Simulation summary

With ωB97M-V//r²SCAN+rVV10, we obtain for the reaction Hf(Me2amd)2* + F* + H(Me2amd)(g) → Hf(Me2amd)3* + HF(g) (Me2amd = N,N'-dimethylacetamidinate) at a top Hf atom (originally bonded to 5 F and 1 O) on amorphous HfO2 with 6.7 F per nm² (1.19 nm² cell) (remark: not checked against measurements; a state may be metastable; crowded by its periodic images; one patch of a glass that a learned potential made; the surface is metastable, as it has a lower form) a reaction energy of the ligand uptake step of 0.03 eV.